compound, space group, system, method, remark, result
In₆GaBi, "P4/mmm, tetragonal", "Cd(In) (next to 4 Ga and 8 In), substituted fraction x = 1/24", PBEsol, "doubtful: the k-mesh, or the interpolation on it, may be too coarse", lattice constant a 4.855 Å; lattice constant c 8.610 Å
Pt3PdSe8, R-3m, "sheet, 1 layer", HSE06+BSE, -, binding energy of the lowest direct exciton 0.477 eV; energy of the lowest bright exciton 1.203 eV
CsBiSTe, "R3m, rhombohedral", -, sX-LDA, -, calculated smallest direct gap 1.688 eV
Sc₃PdAl₃Si₂, "P31m, trigonal", "As(Si), substituted fraction x = 1/6", r2SCAN-L, "doubtful: the average over energy may be far from the value at the Fermi level itself, and can even change the other way", density of states within about 0.4 eV of the Fermi level 0.457 states/eV per atom
Ac₄CoCl₅, "C2/m, monoclinic", "V(Cl)× (6-fold site), 30-atom supercell", r2SCAN, -, mean outward shift of the defect site's first shell of neighbours -0.043 Å; largest shift of a host atom 0.228 Å
CuIn2S2Se2, C2, "neutral Se vacancy, 35-atom cell", HSE06, -, density of states within about 0.4 eV of the Fermi level 0.434 states/eV per atom
Mn₃Al₄, "I4/mmm, tetragonal", "Zn(Mn) (8-fold site), substituted fraction x = 1/15", r2SCAN, "doubtful: the cells may be in different spin or electronic states, so their differences needn't come from the stated change", lattice constant a 3.129 Å; lattice constant c 20.66 Å; mean distance from the doped site to its 8 nearest neighbours 2.662 Å; change in volume per atom -0.078 %
ZrCuAl, P-62m, "(10-10) surface, 17.0 Å film", PBEsol, -, work function 3.6 eV